| compound | space group | system | method | remark | result | lab value |
|---|---|---|---|---|---|---|
| ordered Cu2HgSiTe2.5S1.5 | #1 | - | HSE06 | - | calculated VBM–CBM gap 1.2 eV | - |
| Y2La4C3Se3 | #12 | - | PET-OMat-S (machine-learned potential) | - | ΔHf -1.1 eV/atom | - |
| Ru7Nb6Ta | #12 | (100) slab, film thickness 9.2 Å | r2SCAN | - | density of states within about 0.2 eV of the Fermi energy 0.751 states/eV per atom | - |
| Sn3Ge4S3Te4 | #8 | neutral Ge vacancy (V_Ge) (site 1 of 4), 42-atom supercell, referenced to the pure elements | r2SCAN | - | defect formation enthalpy ΔHf 0.1 eV | - |
| cubic tantalum monocarbide | - | Ca substitutional on Ta (Ca_Ta), sublattice concentration 1/27 | HSE03 | - | density of states within about 0.4 eV of the Fermi energy 0.250 states/eV per atom | - |
| PdTi2Si2 | #127 | neutral antisite Si on the Ti sublattice (Si_Ti), 30 atoms per supercell | r2SCAN | - | density of states within about 0.4 eV of the Fermi energy 0.554 states/eV per atom | - |
| InGaTe2 | - | Zn substituting for In in a sheet, 1 in 9 | r2SCAN | doubtful | E_vac − EF 5.4 eV | - |
| SnZnRh | #216 | neutral antisite Rh on the Zn sublattice (Rh_Zn), 24 atoms per supercell | r2SCAN | - | average outward breathing displacement of the defect's nearest neighbours 0.016 Å; maximum change in position of a host atom 0.044 Å | - |
| ordered Ga1.5Al0.5Se0.5Te2.5 | #8 | (010) slab, film thickness 8.3 Å | GAM | doubtful: it includes the strain energy of another functional's geometry | surface energy 0.2 J/m2 | - |
| Ni2PdTi3 | #123 | - | r2SCAN | - | a-axis lattice constant 2.880 Å; c-axis lattice parameter 10.14 Å; theoretical density 7.255 g/cm³; average distance from each atom to its closest neighbor 2.608 Å; closest atom–atom distance 2.530 Å | - |
| triiron silicide (Fe3Si) | #225 | Bi substitutional on Fe (Bi_Fe) (next to 8 Fe), sublattice concentration 1/24 | PBEsol+DMFT | - | maximum long-time d-shell magnetic moment in the paramagnetic phase 2.413 Bohr magnetons; largest instantaneous d-shell magnetic moment 2.658 Bohr magnetons | - |
| CrNbP | #157 | Cl substitutional on P (Cl_P) (next to 6 Cr and 3 Nb), sublattice concentration 1/9 | AM05 | doubtful: it includes the strain energy of another functional's geometry | substitution energy 4.0 eV | - |
| Au8Cr | #139 | (110) slab, film thickness 12.2 Å | r2SCAN | - | E_vac − EF 5.0 eV | - |
| Sn2Pb3Se2Te3 | #12 | (110) slab, film thickness 8.3 Å | MVS | - | EA 3.6 eV | - |
| copper(II) oxide (CuO) | #131 | - | N12 | - | density of states within about 0.4 eV of the Fermi energy 0.580 states/eV per atom | - |
| antifluorite Mg2Ge | Fm-3m | - | optB88-vdW | - | calculated largest eigenvalue gap in the neighborhood of the Fermi level 0.310 eV; calculated energy gap between occupied and unoccupied states 0.310 eV | band gap 0.54 eV (antifluorite, 298 K, indirect) |
| Cr2PdTe4 | #141 | Ni substitutional on Cr (Ni_Cr), sublattice concentration 1/8 | PBEsol | - | density of states within about 0.4 eV of the Fermi energy 0.494 states/eV per atom; spin polarization near EF 15.56 %; total spin magnetic moment of the cell 18.38 Bohr magnetons; largest single-site spin moment (m_max) 2.916 Bohr magnetons | - |
| SnNb | #63 | (001) slab, film thickness 11.1 Å | r2SCAN | - | surface energy 2.0 J/m2 | - |
| Ag4Mg2Sr | - | slab cut parallel to the (100) plane, ≈11-Å-thick layer, indices in the ordered crystal's lattice basis | PBEsol | doubtful | density of states within about 0.2 eV of the Fermi energy 0.446 states/eV per atom | - |
| Hg3Eu | #194 | (0001) slab, film thickness 10.1 Å | PBEsol | not the ground state | calculated VBM–CBM gap 0.0 eV | - |
| BiAgSr | #129 | - | HSE03 | - | calculated VBM–CBM gap 0.0 eV | - |
| Ga2Ni4Y2Sr | #12 | (001) slab, film thickness 7.8 Å | PET-OMat-S (machine-learned potential) | - | surface energy 1.3 J/m2 | - |
| Ga3NiSc3Ge2 | #189 | - | PBEsol | - | elastic modulus C33 190.3 GPa; elastic modulus C44 85.78 GPa; Poisson's ratio νH in the Hill approximation 0.265; longitudinal sound speed in the polycrystalline material 5.376 km/s; transverse acoustic velocity vT in polycrystalline form 3.039 km/s; Debye temperature derived from elastic moduli 396.0 K | - |
| InBa2O3Br | #129 | (100) slab, film thickness 10.6 Å | HSE06 | - | surface energy 0.7 J/m2 | - |